tetragonal Ir3Fe in I4/mmm; GGA-PBEsol; volume per atom 13.4 Å³ per atom